Simulation summary

When orthorhombic Ru₄Ni₅Pt in #38 is calculated with PET-OMat-S (machine-learned potential), the shear modulus (Hill average) is 107.4 GPa, the Young's modulus (Hill average) is 279.7 GPa, the Poisson's ratio (Hill average) is 0.302, the longitudinal speed of sound in a polycrystal is 5.657 km/s, the transverse speed of sound in a polycrystal is 3.013 km/s and the elastic Debye temperature is 431.5 K. We ran GFN1-xTB (tight binding) on tetragonal In₄AlP₅ in #119 and found that its shear modulus (Hill average) is 26.72 GPa, its Young's modulus (Hill average) is 71.04 GPa, its elastic constant C11 is 111.1 GPa, its elastic constant C12 is 41.75 GPa, its elastic constant C13 is 57.42 GPa and its elastic constant C33 is 88.78 GPa. When orthorhombic CrFeH in #51 is calculated with SevenNet-l3i5 (machine-learned potential), the shear modulus (Hill average) is 59.15 GPa, the Young's modulus (Hill average) is 163.8 GPa, the Poisson's ratio (Hill average) is 0.385, the longitudinal speed of sound in a polycrystal is 6.467 km/s, the transverse speed of sound in a polycrystal is 2.797 km/s and the elastic Debye temperature is 471.0 K. When monoclinic Cu₃AgCd₂Si₂Se₄Te₄ in #5 is calculated with MACE-MPA-0 (machine-learned potential), the shear modulus (Hill average) is 16.13 GPa, the Young's modulus (Hill average) is 43.33 GPa, the Poisson's ratio (Hill average) is 0.343, the longitudinal speed of sound in a polycrystal is 3.526 km/s, the transverse speed of sound in a polycrystal is 1.723 km/s and the elastic Debye temperature is 192.4 K. When tetragonal Ti₃Ru₅Al₂ in #123 is calculated with SevenNet-0 (machine-learned potential), the shear modulus (Hill average) is 64.97 GPa, the Young's modulus (Hill average) is 177.0 GPa, the elastic constant C11 is 304.0 GPa, the elastic constant C12 is 165.7 GPa, the elastic constant C13 is 172.7 GPa and the elastic constant C33 is 296.8 GPa. We ran PET-OMAD-S (machine-learned potential) on Y3Rh2AuIn3 in P-62m and found that its shear modulus (Hill average) is 31.82 GPa, its Young's modulus (Hill average) is 85.91 GPa, its elastic constant C11 is 136.4 GPa, its elastic constant C12 is 77.00 GPa, its elastic constant C13 is 82.52 GPa and its elastic constant C33 is 108.5 GPa. When SrBi2S4 in Cmcm is calculated with MACE-MPA-0+D3(BJ) (machine-learned potential), the shear modulus (Hill average) is 23.37 GPa, the Young's modulus (Hill average) is 62.20 GPa, the energy relative to the R3m structure is -217.2 meV/atom, the Poisson's ratio (Hill average) is 0.331, the longitudinal speed of sound in a polycrystal is 3.970 km/s and the transverse speed of sound in a polycrystal is 1.997 km/s. We ran MACE-MPA-0 (machine-learned potential) on cubic RbNa₂Bi in #225 and found that its shear modulus (Hill average) is 7.68 GPa, its Young's modulus (Hill average) is 19.37 GPa, its elastic constant C11 is 22.54 GPa, its elastic constant C12 is 8.92 GPa, its elastic constant C44 is 8.33 GPa and its Poisson's ratio (Hill average) is 0.260. When tetragonal CrSn₂O₆ in #136 is calculated with PET-OMat-S (machine-learned potential), the shear modulus (Hill average) is 59.22 GPa, the Young's modulus (Hill average) is 160.4 GPa, the elastic constant C11 is 204.0 GPa, the elastic constant C12 is 181.9 GPa, the elastic constant C13 is 131.5 GPa and the elastic constant C33 is 370.5 GPa. When orthorhombic CaPtO₃ in #63 is calculated with MACE-MPA-0 (machine-learned potential), the shear modulus (Hill average) is 65.42 GPa, the Young's modulus (Hill average) is 170.8 GPa, the Poisson's ratio (Hill average) is 0.305, the longitudinal speed of sound in a polycrystal is 5.412 km/s, the transverse speed of sound in a polycrystal is 2.864 km/s and the elastic Debye temperature is 418.8 K. When tetragonal SrCaFeGeO₆ in #129 is calculated with PET-OMat-S (machine-learned potential), the shear modulus (Hill average) is 92.79 GPa, the Young's modulus (Hill average) is 226.0 GPa, the highest zone-centre vibration of the computed cell is 746.2 cm⁻¹, the energy relative to the F-43m order is -3.152 meV/atom, the Poisson's ratio (Hill average) is 0.218 and the longitudinal speed of sound in a polycrystal is 7.111 km/s. We ran PET-OMat-S (machine-learned potential) on MgPd5Sn in P4/mmm and found that its shear modulus (Hill average) is 38.43 GPa, its Young's modulus (Hill average) is 104.1 GPa, its elastic constant C11 is 152.8 GPa, its elastic constant C12 is 89.34 GPa, its elastic constant C13 is 111.4 GPa and its elastic constant C33 is 144.4 GPa.